Calculated properties

[r2SCAN+rVV10] polar o-HfO2 with 12.5% of the cations replaced by Eu and 3.12% of the O sites left vacant as compensation, zero pressure, one Hf28Eu4O62 SQS: average Z*_Born(Eu) = 4.03 e, average Z*_Born(Hf) = 5.14 e, average Z*_Born(O) = -2.58 e